Relaxed structures from a DFT study of Nb on Al's site in Al2O3 (R-3c)

They can include metastable forms and reference structures, such as a clean host or a free molecule. Learned potentials proposed many of the starting structures, and made any amorphous part.

A periodic cell (Al75NbO114, charge +2), relaxed in HSE06:
190
Lattice="4.7596 10.9917 -4.3321 7.1393 -9.6178 -4.3321 -11.8989 -1.374 -4.3321" pbc="T T T"
Al 0.001 0.003 -11.1
Al 0.001 -2.748 -10.603
Al -2.386 1.389 -10.606
Al 2.383 1.377 -10.594
O -3.115 -5.397 -9.756
O 4.052 -1.266 -9.754
O -3.308 0.019 -9.754
O -0.734 1.274 -9.756
O -3.109 2.865 -9.752
O 1.645 2.859 -9.751
O -0.923 4.129 -9.753
O -0.91 -4.127 -9.724
O -3.103 -2.868 -9.748
O 1.651 -2.848 -9.724
O -0.737 -1.27 -9.724
O 1.45 0 -9.748
O 6.221 0.001 -9.744
O 4.029 1.251 -9.741
O -3.105 5.387 -9.748
Al -0.002 -5.549 -8.951
Al 2.428 -1.351 -8.951
Al -2.423 -1.345 -8.951
Al -4.781 -5.511 -8.911
Al 7.143 -1.377 -8.909
Al 4.761 2.725 -8.888
Al -4.758 2.751 -8.909
Al -0.001 2.775 -8.911
Al -2.374 6.871 -8.911
Al -2.428 -4.194 -8.481
Al 2.468 -4.129 -8.481
Al -0.037 0.078 -8.481
Al -4.762 -8.248 -8.429
Al -4.77 0.017 -8.424
Al 4.781 0.001 -8.424
Al 9.517 0.001 -8.421
Al -2.38 4.126 -8.429
Al 2.38 4.113 -8.416
Al -4.755 8.246 -8.421
O -3.837 -9.617 -7.585
O -6.413 -8.355 -7.587
O -1.653 -8.354 -7.58
O -4.033 -6.757 -7.589
O 0.726 -6.759 -7.581
O -6.218 -5.497 -7.585
O -1.434 -5.491 -7.572
O 3.31 -5.495 -7.588
O 0.792 -4.261 -7.592
O -4.032 -4.24 -7.588
O 5.49 -4.238 -7.589
O -1.704 -2.676 -7.592
O -6.406 -2.635 -7.576
O 3.094 -2.62 -7.572
O 7.869 -2.637 -7.585
O -3.835 -1.371 -7.582
O 5.683 -1.378 -7.58
O 10.445 -1.374 -7.576
O 0.916 -1.307 -7.592
O -6.407 -0.111 -7.576
O -1.657 -0.134 -7.572
O 3.112 -0.115 -7.581
O 7.87 -0.114 -7.576
O -4.026 1.487 -7.58
O 0.726 1.49 -7.588
O 5.489 1.483 -7.576
O 10.248 1.484 -7.58
O -6.214 2.749 -7.576
O 3.303 2.744 -7.576
O 8.062 2.746 -7.585
O -1.454 2.75 -7.589
O -4.029 4.01 -7.585
O 0.731 4.012 -7.585
O 5.486 4.008 -7.582
O -6.411 5.609 -7.576
O -1.647 5.61 -7.587
O 3.109 5.609 -7.583
O -3.837 6.871 -7.58
O 0.923 6.875 -7.583
O -6.41 8.129 -7.576
O -1.651 8.133 -7.585
O -4.032 9.73 -7.576
Al 9.517 -2.75 -6.768
Nb 0.001 -2.748 -6.795
Al -4.755 5.494 -6.768
Al -7.139 -6.869 -6.741
Al -2.4 -6.882 -6.74
Al 2.396 -6.873 -6.741
Al -4.769 -2.76 -6.741
Al 4.782 -2.761 -6.74
Al -7.138 1.372 -6.741
Al -2.378 1.398 -6.74
Al 2.376 1.388 -6.741
Al 7.139 1.374 -6.741
Al 0.002 5.495 -6.741
Al 4.758 5.482 -6.728
Al -2.377 9.618 -6.741
Al -4.761 -5.496 -6.261
Al 4.762 -5.499 -6.261
Al 7.137 -1.374 -6.262
Al -9.528 2.733 -6.274
Al -4.757 2.745 -6.262
Al 0.003 2.75 -6.261
Al -2.361 6.868 -6.274
Al 2.379 -9.616 -6.248
Al -0.006 -5.617 -6.228
Al -7.135 -1.374 -6.248
Al -2.479 -1.307 -6.228
Al 2.489 -1.321 -6.228
Al 4.76 2.744 -6.248
Al 2.378 6.866 -6.238
Al 7.145 6.869 -6.238
O 4.031 -9.729 -5.414
O 1.645 -8.126 -5.414
O 6.408 -8.132 -5.416
O -0.936 -6.905 -5.402
O 3.831 -6.865 -5.419
O -3.102 -5.608 -5.422
O 1.644 -5.597 -5.423
O 6.406 -5.614 -5.421
O -0.709 -4.051 -5.392
O -5.479 -4.006 -5.419
O 4.029 -4.006 -5.422
O 6.222 -2.754 -5.419
O -8.059 -2.748 -5.414
O -3.287 -2.746 -5.423
O 1.484 -2.712 -5.392
O -10.247 -1.489 -5.412
O -5.478 -1.483 -5.414
O -0.772 -1.482 -5.392
O 4.07 -1.482 -5.402
O -7.867 0.108 -5.412
O -3.13 0.142 -5.402
O 1.647 0.098 -5.423
O 6.422 0.114 -5.409
O -10.445 1.369 -5.42
O -5.688 1.382 -5.409
O -0.924 1.369 -5.422
O 3.837 1.364 -5.414
O -7.88 2.621 -5.422
O -3.104 2.642 -5.419
O 1.652 2.627 -5.419
O 6.409 2.638 -5.412
O -5.483 4.241 -5.416
O -0.72 4.231 -5.421
O 4.031 4.232 -5.414
O -3.287 5.495 -5.424
O 1.46 5.492 -5.416
O 6.215 5.497 -5.412
O -0.722 6.756 -5.42
O 4.033 6.758 -5.416
O 1.655 8.357 -5.412
O 6.411 8.356 -5.416
O 3.838 9.616 -5.415
Al 4.757 -8.241 -4.579
Al -9.522 -0.001 -4.576
Al -4.778 0.01 -4.556
Al 4.78 0.011 -4.556
Al -2.354 4.11 -4.579
Al 2.38 4.117 -4.579
Al 4.761 8.243 -4.575
Al -2.413 -4.135 -4.542
Al 2.409 -4.146 -4.542
Al 0.007 0.036 -4.542
Al 2.377 -6.882 -4.087
Al -4.767 -2.739 -4.087
Al 4.769 -2.745 -4.084
Al -7.147 1.355 -4.092
Al -2.386 1.379 -4.084
Al 2.393 1.376 -4.087
Al 0.006 5.494 -4.097
Al 4.761 5.492 -4.089
Al 0.001 -2.748 -3.967
O 3.105 -5.388 -3.25
O 3.109 -2.862 -3.251
O -1.455 0 -3.251
O 0.735 1.26 -3.25
O -1.648 2.857 -3.253
O 3.112 2.859 -3.253
O 0.924 4.118 -3.254
O 0.927 -4.128 -3.245
O -1.656 -2.86 -3.245
O -4.03 -1.259 -3.249
O 0.733 -1.257 -3.245
O -6.218 0.001 -3.244
O 3.307 -0.002 -3.249
O -4.033 1.264 -3.244
O 3.112 5.383 -3.248
Al -2.389 -1.365 -2.396
Al 2.395 -1.37 -2.396
Al 0.001 2.747 -2.409
Al 0 0.004 -1.906

A periodic cell (Al75NbO114, charge +1, net moment 1 μB), relaxed in HSE06:
190
Lattice="4.7596 10.9917 -4.3321 7.1393 -9.6178 -4.3321 -11.8989 -1.374 -4.3321" pbc="T T T"
Al 0.006 0.004 -11.086
Al 0.002 -2.75 -10.596
Al -2.381 1.384 -10.599
Al 2.384 1.38 -10.597
O -3.12 -5.394 -9.757
O -3.115 -2.866 -9.761
O 4.04 -1.264 -9.753
O -3.308 0.013 -9.752
O 1.457 0.012 -9.768
O -3.107 2.863 -9.753
O 1.648 2.862 -9.752
O -0.923 4.127 -9.753
O -0.916 -4.126 -9.727
O 1.651 -2.861 -9.735
O -0.733 -1.27 -9.727
O 6.22 -0.002 -9.746
O -0.731 1.269 -9.748
O 4.033 1.258 -9.749
O -3.106 5.386 -9.749
Al -4.784 -5.508 -8.91
Al 0.019 -5.536 -8.93
Al -2.419 -1.353 -8.94
Al 2.4 -1.354 -8.931
Al 7.141 -1.377 -8.908
Al 4.762 2.733 -8.896
Al -4.757 2.753 -8.91
Al 0.001 2.768 -8.909
Al -2.378 6.87 -8.908
Al -2.429 -4.187 -8.48
Al 2.441 -4.136 -8.462
Al -0.007 0.056 -8.455
Al -4.761 -8.246 -8.427
Al -4.773 0.015 -8.424
Al 4.777 0.003 -8.425
Al 9.517 0.002 -8.42
Al -2.379 4.126 -8.429
Al 2.381 4.115 -8.419
Al -4.757 8.244 -8.421
O -3.839 -9.615 -7.589
O -6.411 -8.355 -7.583
O -1.657 -8.356 -7.584
O -4.033 -6.756 -7.587
O 0.728 -6.799 -7.577
O -6.222 -5.497 -7.586
O -1.444 -5.492 -7.577
O 3.32 -5.508 -7.589
O 0.823 -4.356 -7.61
O -4.04 -4.24 -7.59
O 5.491 -4.237 -7.586
O -1.762 -2.654 -7.622
O -6.411 -2.635 -7.58
O 3.106 -2.631 -7.577
O 7.867 -2.638 -7.588
O -3.852 -1.358 -7.576
O 5.685 -1.378 -7.582
O 10.444 -1.373 -7.577
O 0.993 -1.269 -7.627
O -6.413 -0.111 -7.579
O -1.652 -0.128 -7.569
O 3.139 -0.096 -7.577
O 7.868 -0.112 -7.579
O -4.025 1.488 -7.583
O 0.731 1.504 -7.587
O 5.494 1.488 -7.58
O 10.25 1.484 -7.577
O -6.215 2.745 -7.585
O 3.306 2.748 -7.578
O 8.065 2.748 -7.582
O -1.454 2.753 -7.588
O -4.027 4.009 -7.592
O 0.73 4.017 -7.585
O 5.488 4.01 -7.581
O -6.413 5.608 -7.58
O -1.649 5.61 -7.586
O 3.101 5.602 -7.57
O -3.838 6.869 -7.581
O 0.92 6.874 -7.582
O -6.411 8.129 -7.577
O -1.652 8.131 -7.584
O -4.03 9.73 -7.583
Nb -0.05 -2.768 -6.798
Al 9.515 -2.746 -6.764
Al -4.759 5.489 -6.757
Al -7.141 -6.87 -6.742
Al -2.391 -6.875 -6.739
Al 2.393 -6.878 -6.741
Al -4.769 -2.755 -6.743
Al 4.768 -2.756 -6.742
Al -7.139 1.374 -6.741
Al -2.374 1.395 -6.74
Al 2.383 1.385 -6.741
Al 7.14 1.376 -6.742
Al -0.001 5.498 -6.741
Al 4.757 5.488 -6.733
Al -2.381 9.615 -6.74
Al 2.379 -9.619 -6.25
Al -4.762 -5.496 -6.261
Al 4.759 -5.5 -6.262
Al -7.139 -1.374 -6.254
Al 7.131 -1.374 -6.265
Al 2.443 -1.33 -6.259
Al -9.522 2.738 -6.268
Al -4.754 2.739 -6.267
Al 4.761 2.748 -6.253
Al 0.006 2.753 -6.261
Al -2.373 6.869 -6.266
Al 0.011 -5.588 -6.248
Al -2.465 -1.311 -6.222
Al 2.378 6.867 -6.241
Al 7.142 6.871 -6.245
O 4.03 -9.731 -5.411
O 1.652 -8.134 -5.41
O 6.411 -8.131 -5.413
O -0.93 -6.898 -5.41
O 3.838 -6.871 -5.417
O -3.107 -5.608 -5.419
O 1.656 -5.612 -5.414
O 6.406 -5.612 -5.419
O -0.715 -4.091 -5.359
O -5.484 -4.008 -5.419
O 4.027 -4.01 -5.419
O 6.214 -2.752 -5.42
O -8.061 -2.748 -5.415
O -3.293 -2.748 -5.42
O 1.472 -2.719 -5.389
O -10.248 -1.488 -5.413
O -5.484 -1.486 -5.414
O 4.048 -1.482 -5.41
O -0.787 -1.447 -5.356
O -7.87 0.109 -5.414
O -3.131 0.143 -5.401
O 1.651 0.112 -5.417
O 6.415 0.115 -5.413
O -10.444 1.373 -5.42
O -5.687 1.373 -5.417
O -0.924 1.379 -5.419
O 3.839 1.375 -5.411
O -7.873 2.627 -5.42
O -3.103 2.64 -5.42
O 1.654 2.635 -5.418
O 6.411 2.639 -5.414
O -5.476 4.223 -5.439
O -0.722 4.234 -5.42
O 4.032 4.234 -5.413
O -3.291 5.492 -5.421
O 1.457 5.495 -5.413
O 6.216 5.498 -5.414
O -0.727 6.757 -5.42
O 4.032 6.758 -5.413
O 1.652 8.356 -5.41
O 6.411 8.356 -5.413
O 3.837 9.617 -5.412
Al 4.76 -8.243 -4.575
Al 2.395 -4.137 -4.552
Al -9.524 -0.001 -4.576
Al -4.777 0.007 -4.559
Al 0.003 0.033 -4.551
Al 4.768 0.006 -4.566
Al -2.362 4.112 -4.577
Al 2.38 4.121 -4.577
Al 4.761 8.244 -4.572
Al -2.403 -4.137 -4.545
Al 2.38 -6.878 -4.09
Al -4.766 -2.743 -4.089
Al 4.759 -2.745 -4.09
Al -7.147 1.352 -4.093
Al -2.384 1.38 -4.084
Al 2.389 1.377 -4.09
Al 0.002 5.494 -4.095
Al 4.761 5.492 -4.091
Al -0.008 -2.742 -4.002
O -1.643 2.857 -3.252
O 3.11 2.861 -3.251
O 0.924 4.12 -3.252
O 3.106 -5.386 -3.249
O 0.925 -4.122 -3.241
O -1.659 -2.863 -3.235
O 3.108 -2.861 -3.248
O -4.03 -1.262 -3.249
O 0.729 -1.256 -3.239
O -6.217 -0.008 -3.248
O -1.459 0.01 -3.237
O 3.304 -0.001 -3.249
O -4.032 1.259 -3.244
O 0.734 1.263 -3.249
O 3.11 5.385 -3.247
Al -2.386 -1.366 -2.397
Al 2.387 -1.371 -2.4
Al 0.002 2.748 -2.408
Al -0.002 0.003 -1.911

A periodic cell (Al75NbO114, net moment 2 μB), relaxed in HSE06:
190
Lattice="4.7596 10.9917 -4.3321 7.1393 -9.6178 -4.3321 -11.8989 -1.374 -4.3321" pbc="T T T"
Al 0 0.002 -11.085
Al 0.002 -2.752 -10.598
Al -2.377 1.378 -10.599
Al 2.381 1.371 -10.591
O -3.113 -5.386 -9.752
O -0.92 -4.137 -9.772
O -3.107 -2.866 -9.772
O 1.649 -2.858 -9.752
O -0.724 -1.258 -9.772
O -3.309 0.001 -9.772
O 1.461 -0.003 -9.752
O 6.219 0.002 -9.755
O -0.717 1.271 -9.772
O -3.109 2.857 -9.752
O -0.927 4.118 -9.751
O 4.032 -1.259 -9.75
O 4.031 1.262 -9.748
O 1.652 2.848 -9.747
O -3.119 5.374 -9.748
Al -2.38 -1.374 -8.968
Al -4.764 -5.499 -8.906
Al 0.001 -5.495 -8.911
Al 2.384 -1.377 -8.906
Al 7.138 -1.375 -8.911
Al -0.002 2.748 -8.911
Al 4.758 2.746 -8.904
Al -4.76 2.753 -8.906
Al -2.404 6.861 -8.907
Al -4.759 -8.245 -8.425
Al -2.381 -4.142 -8.446
Al 2.386 -4.122 -8.429
Al -4.777 0.01 -8.446
Al 0.017 0.009 -8.446
Al 4.76 0.001 -8.425
Al 9.519 0 -8.431
Al -2.383 4.127 -8.429
Al 2.376 4.103 -8.424
Al -4.763 8.249 -8.422
O -1.589 -2.677 -7.664
O -3.904 -1.407 -7.664
O -1.647 -0.038 -7.664
O -3.835 -9.618 -7.588
O -6.412 -8.357 -7.588
O -1.656 -8.356 -7.58
O -4.033 -6.763 -7.582
O 0.723 -6.756 -7.579
O -6.219 -5.503 -7.59
O -1.46 -5.501 -7.584
O 3.304 -5.488 -7.576
O -4.034 -4.243 -7.587
O 0.741 -4.247 -7.588
O 5.493 -4.232 -7.584
O -6.428 -2.64 -7.588
O 3.115 -2.635 -7.59
O 7.868 -2.636 -7.589
O 0.932 -1.372 -7.587
O 5.683 -1.375 -7.588
O 10.442 -1.374 -7.592
O -6.414 -0.107 -7.584
O 3.114 -0.111 -7.582
O 7.867 -0.113 -7.592
O -4.038 1.493 -7.588
O 0.734 1.486 -7.584
O 5.487 1.488 -7.588
O 10.247 1.486 -7.592
O 3.304 2.744 -7.58
O 8.062 2.747 -7.589
O -6.22 2.752 -7.582
O -1.452 2.765 -7.588
O -4.036 4.015 -7.59
O 0.729 4.004 -7.579
O 5.486 4.01 -7.579
O -6.411 5.609 -7.588
O -1.659 5.605 -7.576
O 3.108 5.597 -7.581
O -3.842 6.872 -7.584
O -6.412 8.132 -7.589
O -1.66 8.13 -7.578
O -4.03 9.731 -7.579
O 0.914 6.846 -7.545
Al 9.52 -2.749 -6.753
Al 7.138 1.373 -6.753
Al -7.141 -6.872 -6.743
Al -2.385 -6.873 -6.737
Al 2.373 -6.857 -6.73
Al -4.802 -2.78 -6.745
Al 0.049 -2.768 -6.745
Al 4.762 -2.748 -6.743
Al -7.14 1.38 -6.737
Al -2.387 1.426 -6.745
Al 2.385 1.371 -6.737
Al -4.761 5.498 -6.743
Al -0.008 5.483 -6.729
Al 4.759 5.493 -6.736
Al -2.382 9.619 -6.736
Al 2.381 -9.607 -6.251
Al -4.765 -5.503 -6.255
Al -0.004 -5.502 -6.26
Al 4.762 -5.498 -6.259
Al -7.142 -1.368 -6.26
Al 2.389 -1.375 -6.255
Al 7.135 -1.374 -6.266
Al -9.522 2.748 -6.259
Al 0.007 2.747 -6.26
Al -4.763 2.756 -6.255
Al 4.761 2.75 -6.259
Al -2.38 6.873 -6.259
Al 2.369 6.866 -6.251
Al 7.136 6.868 -6.259
Nb -2.38 -1.374 -6.185
O 4.033 -9.731 -5.421
O 1.645 -8.131 -5.406
O 6.411 -8.136 -5.422
O -0.924 -6.874 -5.414
O 3.838 -6.865 -5.412
O -3.113 -5.638 -5.41
O 1.648 -5.614 -5.413
O 6.413 -5.611 -5.417
O -5.547 -4.04 -5.426
O -0.726 -4.009 -5.422
O 4.044 -4.015 -5.416
O -3.413 -2.925 -5.358
O 1.512 -2.784 -5.426
O -8.066 -2.743 -5.413
O 6.219 -2.747 -5.419
O -10.244 -1.482 -5.405
O -5.489 -1.489 -5.422
O -0.52 -1.494 -5.358
O 4.036 -1.488 -5.419
O -7.871 0.115 -5.414
O 1.679 0.123 -5.41
O 6.396 0.117 -5.44
O -3.206 0.296 -5.358
O -10.442 1.373 -5.416
O -5.706 1.393 -5.41
O -0.925 1.376 -5.422
O 3.846 1.38 -5.414
O -7.878 2.641 -5.414
O 1.655 2.637 -5.414
O 6.411 2.641 -5.42
O -3.105 2.701 -5.426
O -5.489 4.239 -5.419
O -0.722 4.235 -5.413
O 4.031 4.234 -5.416
O -3.305 5.509 -5.416
O 1.459 5.49 -5.406
O 6.213 5.495 -5.417
O -0.733 6.756 -5.411
O 4.027 6.759 -5.422
O 1.65 8.358 -5.421
O 6.414 8.352 -5.411
O 3.835 9.616 -5.421
Al 4.759 -8.242 -4.579
Al -2.371 -4.173 -4.551
Al 2.399 -4.138 -4.574
Al -9.52 0.002 -4.572
Al -4.808 0.017 -4.551
Al 0.039 0.033 -4.551
Al 4.76 -0.002 -4.578
Al -2.375 4.147 -4.574
Al 2.382 4.121 -4.572
Al 4.761 8.243 -4.579
Al 2.377 -6.875 -4.09
Al -4.779 -2.783 -4.077
Al 4.756 -2.754 -4.097
Al 0.04 -2.747 -4.076
Al -7.154 1.386 -4.092
Al -2.401 1.408 -4.077
Al 2.398 1.38 -4.091
Al 0.006 5.496 -4.09
Al 4.758 5.496 -4.093
O 3.108 -5.389 -3.252
O -1.651 -2.857 -3.269
O -4.028 -1.264 -3.269
O -1.46 -0.002 -3.269
O 3.107 5.382 -3.256
O 0.928 -4.129 -3.246
O 3.114 -2.866 -3.244
O 0.753 -1.258 -3.213
O -6.226 0.005 -3.249
O 3.307 0.003 -3.247
O -4.047 1.281 -3.213
O 0.738 1.267 -3.249
O -1.648 2.868 -3.246
O 3.111 2.863 -3.248
O 0.923 4.12 -3.247
Al -2.38 -1.374 -2.409
Al 2.394 -1.375 -2.397
Al 0.002 2.749 -2.404
Al 0.009 -0.007 -1.919
